First-principles data

DFT-PBEsol gives randomly placed Ge atoms on Al sites in Al3Sc (Pm-3m) (2.9 per 100 lattice sites, or 4% of the Al sites) a typical distance from Ge to the nearest Ge of 5.19 Å, a typical distance from Ge to the nearest Sc of 2.82 Å, a typical distance from Ge to the nearest Al of 2.88 Å, a typical distance from Sc to the nearest Sc of 4.06 Å, a typical distance from Sc to the nearest Al of 2.86 Å and a typical distance from Al to the nearest Al of 2.86 Å.